First-principles data

We ran r2SCAN on the N(O)-Ga(Hf) associate in ordered Hf0.5Zr0.5O2 in Pc, No. 7 (polar orthorhombic phase, alternating Hf and Zr (001) planes, +1 charge state, 3-fold coordinated O site, C1 symmetry) and found that its N-O bond distance at the defect site is 1.390 Å and its total spin moment m_spin is 1 μ_B.